DFT results

[r²SCAN] a-GaZnO (Ga:Zn = 1:1), Ga atom (bonded to 5 O; 3.69 Å from the defect) at an O vacancy (charge 0; the missing O was bonded to 2 Ga and 1 Zn; nearest metals Zn at 1.5 Å, Ga at 1.6 Å, Ga at 2.5 Å, Zn at 3.0 Å and Ga at 3.3 Å) (remark: not checked against measurements; a learned potential made the glass; with the core hole its sign may differ): initial-state Ga 1s binding energy relative to the average for gallium in the defect-free film = 0.34 eV, initial-state Ga 1s core-level shift (CLS) from the same atom's binding energy in the pristine structure = 0.18 eV
[r²SCAN] amorphous Ga2O3, Ga atom (bonded to 5 O; to 4 O without the defect; 3.83 Å from the defect) at interstitial H (charge -1; as a hydroxyl; nearest metals Ga at 2.4 Å, Ga at 2.5 Å, Ga at 2.7 Å, Ga at 2.7 Å and Ga at 2.8 Å) (remark: not checked against measurements; a learned potential made the glass; metals trap two of the electrons; without the cell's charged background, about 0.2 eV higher per unit of positive charge; with the core hole its sign may differ): initial-state Ga 1s binding energy relative to the average for gallium in the defect-free film = -0.28 eV, initial-state Ga 1s core-level shift (CLS) from the same atom's binding energy in the pristine structure = -0.10 eV
[r²SCAN] amorphous In-Ga oxide (In:Ga = 1:5), Ga atom (with a share of the trapped electrons; neighbours O at 1.89, 2.00 and 2.04 Å; nearest metal Ga at 2.83 Å; 1.51 Å from the defect) at an O vacancy (charge 0; the missing O was bonded to 4 Ga; nearest metals Ga at 1.5 Å, Ga at 2.0 Å, Ga at 2.3 Å, Ga at 2.4 Å and Ga at 3.3 Å) (remark: not checked against measurements; a learned potential made the glass; with the core hole its sign may differ): initial-state Ga 1s binding energy relative to the average for gallium in the defect-free film = -0.08 eV, initial-state Ga 1s core-level shift (CLS) from the same atom's binding energy in the pristine structure = -0.26 eV
[r²SCAN] a-In–Ga–Zn–O with cation ratio In:Ga:Zn = 1:3:2, Ga atom (bonded to 4 O; 2.44 Å from the defect) at interstitial H (charge +1; as a hydroxyl; nearest metals Ga at 2.4 Å, In at 2.6 Å, Ga at 2.7 Å, Zn at 2.9 Å and Ga at 3.2 Å) (remark: not checked against measurements; a learned potential made the glass; without the cell's charged background, about 0.2 eV higher per unit of positive charge; with the core hole its sign may differ): initial-state Ga 1s binding energy relative to the average for gallium in the defect-free film = 0.37 eV, initial-state Ga 1s core-level shift (CLS) from the same atom's binding energy in the pristine structure = 0.26 eV
[r²SCAN] a-InGaO (In:Ga = 2:1), Ga atom (bonded to 4 O; to 5 O without the defect; 3.93 Å from the defect) at interstitial H (charge -1; as a hydroxyl; nearest metals Ga at 2.4 Å, In at 2.5 Å, In at 2.6 Å, In at 2.6 Å and In at 2.9 Å) (remark: not checked against measurements; a learned potential made the glass; it may ionize in a larger cell; metals trap two of the electrons, and in HSE06 such forms are almost never as stable as charge +1; without the cell's charged background, about 0.2 eV higher per unit of positive charge; with the core hole its sign may differ): initial-state Ga 1s binding energy relative to the average for gallium in the defect-free film = 0.05 eV, initial-state Ga 1s core-level shift (CLS) from the same atom's binding energy in the pristine structure = 0.02 eV
[r²SCAN] low-density a-InGaZnO4 (ρ = 5.53 g/cm³), Ga atom (bonded to 4 O; 3.97 Å from the defect) at an O vacancy holding one H (charge -1; as H on metal; the missing O was bonded to 1 Ga and 2 Zn; nearest metals Zn at 1.2 Å, Zn at 1.8 Å, Ga at 1.9 Å, Zn at 3.3 Å and Ga at 3.8 Å) (remark: not checked against measurements; a learned potential made the glass; it may ionize in a larger cell; metals trap two of the electrons, and in HSE06 such forms are almost never as stable as charge +1; without the cell's charged background, about 0.2 eV higher per unit of positive charge; with the core hole its sign may differ): initial-state Ga 1s binding energy relative to the average for gallium in the defect-free film = 0.04 eV, initial-state Ga 1s core-level shift (CLS) from the same atom's binding energy in the pristine structure = -0.11 eV
[r²SCAN] a-GaZnO (Ga:Zn = 5:1), Ga atom (bonded to 5 O; to 4 O without the defect; 3.79 Å from the defect) at interstitial H (charge -1; as H on metal; nearest metals Ga at 1.6 Å, Ga at 2.6 Å, Ga at 2.7 Å, Ga at 2.8 Å and Zn at 2.9 Å) (remark: not checked against measurements; a learned potential made the glass; usually not the lowest form at this charge; without the cell's charged background, about 0.2 eV higher per unit of positive charge; with the core hole its sign may differ): initial-state Ga 1s binding energy relative to the average for gallium in the defect-free film = -0.14 eV, initial-state Ga 1s core-level shift (CLS) from the same atom's binding energy in the pristine structure = -0.15 eV
[r²SCAN] a-In–Ga–Zn–O with cation ratio In:Ga:Zn = 1:2:1, Ga atom (neighbours O at 1.80, 1.84 and 1.92 Å; H at 1.59 Å; nearest metal Ga at 2.79 Å; 1.59 Å from the defect) at an O vacancy holding one H (charge -1; as H on metal; the missing O was bonded to 1 In and 2 Ga; nearest metals Ga at 1.9 Å, In at 2.0 Å, Ga at 2.5 Å, Zn at 2.7 Å and In at 3.1 Å) (remark: not checked against measurements; a learned potential made the glass; metals trap two of the electrons, and in HSE06 such forms are almost never as stable as charge +1; includes a lasting rearrangement of the glass; without the cell's charged background, about 0.2 eV higher per unit of positive charge; with the core hole its sign may differ): initial-state Ga 1s binding energy relative to the average for gallium in the defect-free film = 0.39 eV, initial-state Ga 1s core-level shift (CLS) from the same atom's binding energy in the pristine structure = 0.17 eV
[r²SCAN] amorphous In-Ga-Zn oxide (In:Ga:Zn = 1:4:1), Ga atom (bonded to 4 O; 2.48 Å from the defect) at interstitial H (charge -1; as a hydroxyl; nearest metals Ga at 2.3 Å, Ga at 2.5 Å, Ga at 2.5 Å, Ga at 2.9 Å and In at 3.3 Å) (remark: not checked against measurements; a learned potential made the glass; metals trap two of the electrons, and in HSE06 such forms are almost never as stable as charge +1; includes a lasting rearrangement of the glass; without the cell's charged background, about 0.2 eV higher per unit of positive charge; with the core hole its sign may differ): initial-state Ga 1s binding energy relative to the average for gallium in the defect-free film = 0.45 eV, initial-state Ga 1s core-level shift (CLS) from the same atom's binding energy in the pristine structure = 0.12 eV
[r²SCAN] a-In–Ga–Zn–O with cation ratio In:Ga:Zn = 2:1:3, Ga atom (bonded to 5 O; 3.40 Å from the defect) at an O vacancy holding one H (charge -1; as H on metal; the missing O was bonded to 2 In and 2 Zn; nearest metals Zn at 1.7 Å, In at 1.8 Å, Zn at 2.0 Å, In at 2.4 Å and In at 3.5 Å) (remark: not checked against measurements; a learned potential made the glass; it may ionize in a larger cell; metals trap two of the electrons, and in HSE06 such forms are almost never as stable as charge +1; without the cell's charged background, about 0.2 eV higher per unit of positive charge; with the core hole its sign may differ): initial-state Ga 1s binding energy relative to the average for gallium in the defect-free film = 0.18 eV, initial-state Ga 1s core-level shift (CLS) from the same atom's binding energy in the pristine structure = 0.14 eV
[r²SCAN] amorphous In-Ga-Zn oxide (In:Ga:Zn = 2:3:1), Ga atom (bonded to 4 O; 3.94 Å from the defect) at an O vacancy with one H 2.5 Å away (charge -1; as H on metal; the missing O was bonded to 2 Ga and 1 Zn; the metals nearest to the vacant site are Ga at 1.4 Å, Zn at 1.6 Å, Ga at 2.9 Å, Ga at 3.4 Å and Zn at 3.4 Å) (remark: not checked against measurements; a learned potential made the glass; metals trap two of the electrons, and in HSE06 such forms are almost never as stable as charge +1; without the cell's charged background, about 0.2 eV higher per unit of positive charge; with the core hole its sign may differ): initial-state Ga 1s binding energy relative to the average for gallium in the defect-free film = -0.17 eV, initial-state Ga 1s core-level shift (CLS) from the same atom's binding energy in the pristine structure = -0.28 eV
[r²SCAN] a-GaZnO (Ga:Zn = 2:1), Ga atom (bonded to 4 O; 3.83 Å from the defect) at an O vacancy holding two H (charge +2; as one H on metal and a hydroxyl; the missing O was bonded to 2 Ga and 1 Zn; nearest metals Ga at 1.8 Å, Ga at 1.9 Å, Zn at 3.2 Å, Ga at 3.4 Å and Ga at 3.5 Å) (remark: not checked against measurements; a learned potential made the glass; without the cell's charged background, about 0.2 eV higher per unit of positive charge; with the core hole its sign may differ): initial-state Ga 1s binding energy relative to the average for gallium in the defect-free film = -0.15 eV, initial-state Ga 1s core-level shift (CLS) from the same atom's binding energy in the pristine structure = 0.07 eV